Simulation summary

1. Si substituting for Cu at the coincidence interface of Al-terminated θ-CuAl2(001) with Ti(0001), one solute atom per 1.08 nm², matched at 3:15 surface cells, rotated by 15°, Ti strained by 0.1% and -3.6%: PBEsol (remark: not checked against measurements; an idealized interface, with no sites tried inside the Ti; the partner has distorted; the interface was relaxed in a higher electronic state; the solute relaxes over 1 Å off that site) E_seg,min (from a substitutional site in bulk CuAl2, negative if bound) -1.05 eV
2. Ru substituting for Cu at the coincidence interface of Al-terminated θ-CuAl2(001) with Ta-terminated WC-type TaN(0001), substituting for Cu 3.1 Å from the interface plane, one solute atom per 1.08 nm², matched at 3:15 surface cells, rotated by 15°, TaN strained by 0.1% and -3.7%: r2SCAN (remark: not checked against measurements; an idealized interface, with no sites tried inside the TaN) solute segregation energy, referenced to a substitutional site in bulk CuAl2 (negative values favour segregation) -0.68 eV